Calculations on the (0001) face of tistarite (titanium sesquioxide) (9.3 Å film) with PBEsol yield a density of states within about 0.2 eV of the Fermi level of 1.012 states/eV per atom.